First-principles data

* CsFeMo2O8 [P-3], neutral Li interstitial defect (Li_i), 36-atom cell, μ_i = μ_i(pure element): DFT-PBEsol (remark: not the ground state) energy of formation -2.2 eV
* AgIn5S4Se4 [P-42m], neutral Cu interstitial defect (Cu_i), 28-atom cell, μ_i = μ_i(pure element): DFT-HSE06 (remark: doubtful: it includes the strain energy of another functional's geometry) energy of formation 0.5 eV
* ordered In0.5Ga0.5As0.25Sb0.75 [Pm], neutral Sb on the Ga site (SbGa) (next to 4 Sb), 32-atom cell, μ_i = μ_i(pure element): DFT-PBEsol energy of formation 1.6 eV
* Hf2TiSnS8 [P3m1], neutral Sn-on-Hf antisite (site 2 of 2), 36-atom cell, from the pure elements: rVV10 energy of formation 4.2 eV
* Ag2Zn3Al2 [C2/m], neutral B interstitial, 28-atom cell, from the pure elements: DFT-r2SCAN energy of formation 1.6 eV
* SrRhAuGa2 [P4/nmm], neutral Rh on the Au site (RhAu), 30-atom cell, μ_i = μ_i(pure element): MACE-MPA-0 (machine-learned potential) energy of formation -0.1 eV
* AlB3P2As2 [P3m1], neutral As vacancy (3-fold site), 32-atom cell, from the pure elements: DFT-HSE06 (remark: doubtful: it includes the strain energy of another functional's geometry) energy of formation 2.8 eV
* Mn3Ir [Pm-3m], neutral Mn on the Ir site (MnIr), supercell size: 32 atoms, chemical potential limit: Mn-rich: MACE-MPA-0 (machine-learned potential) energy of formation 0.0 eV
* Mg2NiO3 [P-3m1], neutral O vacancy (next to 3 Mg and 3 Ni), 54-atom cell, from the pure elements: DFT (LDA) (remark: doubtful: it includes the strain energy of another functional's geometry) energy of formation 4.7 eV
* Pd12Ag3Ge [P4/mmm], neutral Ge on the Ag site (GeAg) (site 2 of 2), 32-atom cell, μ_i = μ_i(pure element): DFT-PBEsol energy of formation -1.9 eV
* YSc2Ga3N6 [C2/m], neutral N vacancy (VN) (site 2 of 2), 36-atom cell, μ_i = μ_i(pure element): DFT-HSE06 (remark: doubtful: it includes the strain energy of another functional's geometry) energy of formation 3.7 eV
* TiTaSb [I4/mmm], neutral Ti vacancy (VTi), 30-atom cell, μ_i = μ_i(pure element): r²SCAN+SOC (remark: doubtful: it includes the strain energy of another functional's geometry) energy of formation 1.3 eV